DFT results

- B at film void site 3 (neighbors Ti ×3, Ge ×4, Si ×1) in a-Ti0.50(Si,Ge)0.50/Si0.5Ge0.5 contact stack sample #16: HSE06 + SOC segregation energy from the bulk -0.24 eV, shift of the electron barrier 0.04 eV
- substitutional Sn on Si site 10, coordinated by 4 Ti and 3 Si, on the film side of the interface between Si and amorphous Ti0.50Si0.50 (wide sample 10): HSE06 + SOC segregation energy from the bulk -0.5 eV, shift of the electron barrier -0.02 eV
- B_Si at the a-Ti0.50Si0.50/Si contact (plane 3, site 2, 4 Si neighbours, sample 26): r2SCAN (our DFT code, unrelaxed) segregation energy from the bulk -0.95 eV, shift of the electron barrier 0.343 eV
- Ga for Si in plane 2 (site 2, with 4 Si as neighbours) at a contact of amorphous Ti0.33Si0.67 on Si, sample 4: r2SCAN (VASP, unrelaxed, k points: 4) segregation energy from the bulk -0.43 eV, shift of the electron barrier 0.501 eV
- P for Ge in the film (site 3, with 4 Ti and 2 Si as neighbours) at a contact of amorphous Ti0.33(Si,Ge)0.67 on Si0.5Ge0.5, sample 3: PET-MAD (a learned potential, unrelaxed) segregation energy from the bulk -0.64 eV
- As substituting for Ge in plane 5 (site 3, 3 Ge and 1 Si neighbors) at the a-Ti0.50(Si,Ge)0.50/Si0.5Ge0.5 interface, sample 9: r2SCAN (our DFT code, on VASP's structure) segregation energy from the bulk -0.2 eV, shift of the electron barrier -0.750 eV
- As_Si at the a-Ti0.50Si0.50/Si contact (plane 3, site 4, 4 Si neighbours, sample 26): HSE06 (VASP, unrelaxed, k points: 2) segregation energy from the bulk -0.27 eV, shift of the electron barrier -0.313 eV
- substitutional P on Si site 24, coordinated by 7 Ti and 2 Si, on the film side of the interface between Si and amorphous Ti0.50Si0.50 (wide sample 6): HSE06 + SOC segregation energy from the bulk -1.27 eV, shift of the electron barrier -0.002 eV
- Si-site Sb at the junction of amorphous Ti0.50Si0.50 with Si (sample no. 26, layer 2, site no. 2, local environment: 1 Ti, 4 Si): HSE06 + SOC segregation energy from the bulk -0.57 eV, shift of the electron barrier -0.09 eV
- Ga_Ge on the film side of the a-Ti0.33(Si,Ge)0.67/Si0.5Ge0.5 interface (site 3, coordinated by 4 Ti and 2 Si, sample 3): HSE06 + SOC segregation energy from the bulk -0.46 eV, shift of the electron barrier 0.135 eV